Simulation summary

The (110) face of B2 CoZr (Pm-3m) (11.1 Å film) was studied in r2SCAN (remark: not the ground state), where its mean distance to the nearest neighbour equals 2.692 Å, its distance between the film's outermost nuclei equals 9.165 Å and its shortest distance between two atoms equals 2.568 Å.
Within r2SCAN, a Mn-on-Ti substitution (14-fold site) in Ga2CoTi6 (P-62m) (8.33% Mn) is found to have a lattice constant a of 7.278 Å, a lattice constant c of 3.086 Å, a mean distance from the doped site to its 2 nearest neighbours of 2.470 Å and a change in volume per atom of -0.849 %.